formula & symmetry & case & theory & remark & result \\
\hline
lithium guanidinate & P2$_{1}$/c & - & r2SCAN and r2SCAN+rVV10 & - & static dielectric constant 4.5 \\
rock-salt lead selenide & Fm$\bar{3}$m & - & r2SCAN+rVV10 & - & spontaneous polarization P$_{s}$ 0.0 μC/cm² \\
ordered Mg$_{0.5}$Zn$_{0.5}$SiP$_{2}$ & I$\bar{4}$ & - & r2SCAN & - & Kurtz–Perry effective second-harmonic generation coefficient d$_{KP}$ 41.0 pm/V; maximum SHG coefficient d for parallel pump and harmonic polarizations 56.1 pm/V; nonlinear optical Miller delta δ$_{M}$ 0.093 pm/V \\
Sn3O4 & P21/c & electrons & HSE06 + SOC & - & thermopower at 900 K for a doping level of 1e+18 cm⁻³ -626 μV K⁻¹; thermopower at 900 K for a doping level of 1e+19 cm⁻³ -428 μV K⁻¹; thermopower at 900 K for a doping level of 1e+20 cm⁻³ -235 μV K⁻¹; thermopower at 900 K for a doping level of 1e+21 cm⁻³ -76 μV K⁻¹ \\
MnTa2O6 & P42/mnm & at 600 K & r2SCAN+U & - & heat-carrier mean free path (median) 8.1 nm; κ-weighted median phonon speed 2.8 km s⁻¹; κ-weighted median phonon relaxation time 2.7 ps \\
O2 Rb1 Tm1 & R$\bar{3}$m & at 300 K & r2SCAN & - & heat-carrier mean free path (median) 21 nm; κ-weighted median phonon speed 2.4 km s⁻¹; κ-weighted median phonon relaxation time 9.4 ps \\
F5 In1 Zr1 & C2/c & - & r2SCAN & has imaginary modes & maximum imaginary frequency in the phonon spectrum (given as negative) -52 cm⁻¹; highest phonon frequency ω$_{max}$ 622 cm⁻¹; highest zone-center longitudinal optical phonon frequency 622 cm⁻¹ \\
triclinic Ca$_{2}$P$_{2}$O$_{7}$·2H$_{2}$O & - & free holes & r2SCAN + SOC & The holes are so heavy that they may hop rather than move in bands, which the calculation assumes & thermopower at 900 K for a doping level of 1e+18 cm⁻³ 825 μV K⁻¹; thermopower at 900 K for a doping level of 1e+19 cm⁻³ 626 μV K⁻¹; thermopower at 900 K for a doping level of 1e+20 cm⁻³ 428 μV K⁻¹; thermopower at 900 K for a doping level of 1e+21 cm⁻³ 228 μV K⁻¹ \\